First-principles data

Within r²SCAN, orthorhombic calcium monosilicide (CaSi) (P2_12_12_1) is found to have an energy separation between the two highest valence bands of 0.00 eV.

Within r²SCAN+rVV10, rhombohedral Pb2SeBr2 (R-3m) is found to have an energy separation between the two highest valence bands of 0.89 eV.

orthorhombic YbCN2 (Pnma) was studied in r²SCAN, where its energy separation between the two highest valence bands equals 0.00 eV.

devitrite (Na2Ca3Si6O16) was studied in r²SCAN, where its energy separation between the two highest valence bands equals 0.02 eV.

NaCd2GaTe4 (I-42m) was studied in r²SCAN+rVV10, where its energy separation between the two highest valence bands equals 0.15 eV.

tetragonal magnesium indium sulfide (MgIn2S4) (P4_122) was studied in r²SCAN, where its energy separation between the two highest valence bands equals 0.00 eV.

rhombohedral CsAg2AlF6 (R-3) was studied in r²SCAN, where its energy separation between the two highest valence bands equals 0.00 eV.

rhombohedral SiP2Se6 (R3) was studied in r²SCAN+rVV10, where its energy separation between the two highest valence bands equals 0.03 eV.

Within r²SCAN+rVV10, rhombohedral Ba2SeBr2 (R-3m) is found to have an energy separation between the two highest valence bands of 0.00 eV.

rhombohedral K2TlScBr6 (R3) was studied in r²SCAN+rVV10, where its energy separation between the two highest valence bands equals 0.58 eV.

trigonal TlPmMgBr6 (P-31c) was studied in r²SCAN+rVV10, where its energy separation between the two highest valence bands equals 0.45 eV.

Within r²SCAN, LiNbWO6 (P-421m) is found to have an energy separation between the two highest valence bands of 0.49 eV.

rhombohedral La2CoAlO6 (R-3) was studied in r²SCAN+U, where its energy separation between the two highest valence bands equals 0.01 eV.

monoclinic Cu2GeO3 (Cc) was studied in r²SCAN, where its energy separation between the two highest valence bands equals 0.07 eV.

Within r²SCAN+rVV10, tetragonal CsK2SbS4 (I-42m) is found to have an energy separation between the two highest valence bands of 0.00 eV.

Within r²SCAN+rVV10, monoclinic C16H10F4O2S2 (C2/c) is found to have an energy separation between the two highest valence bands of 0.00 eV.

Within r²SCAN+rVV10, cubic Rb2NaDyCl6 (Fm-3m) is found to have an energy separation between the two highest valence bands of 0.00 eV.

Dion–Jacobson RbSr2Ta3O10 was studied in r²SCAN, where its energy separation between the two highest valence bands equals 0.00 eV.

Within r²SCAN+rVV10, Tl3SmY2Se6 (C2/m) is found to have an energy separation between the two highest valence bands of 1.03 eV.

monoclinic Fr5ReO6 (C2/m) was studied in r²SCAN, where its energy separation between the two highest valence bands equals 0.01 eV.

monoclinic magnesium dimolybdate (MgMo2O7) (P2_1/c) was studied in r²SCAN, where its energy separation between the two highest valence bands equals 0.00 eV.

Within r²SCAN+rVV10, orthorhombic CsLiSiAs2 (Cmme) is found to have an energy separation between the two highest valence bands of 0.43 eV.

Within r²SCAN, Ba2CaC6O6N6 (R-3) is found to have an energy separation between the two highest valence bands of 0.00 eV.

Within r²SCAN, orthorhombic Ba3MgGeN4 (Pnna) is found to have an energy separation between the two highest valence bands of 0.00 eV.